[r2SCAN] Si2 Ti1 (space group Cmcm, No. 63), migration of the B interstitial, on the way B takes a site of Si and pushes that atom out, at the highest saddle for diffusion within the (010) plane, B next to 3 Si and 3 Ti, host Si displaced off the lattice sites: ħω of B (softer of two modes perpendicular to the path, fixed host) = 67 meV, higher B vibrational frequency ħω normal to the jump path in a rigid host lattice = 105 meV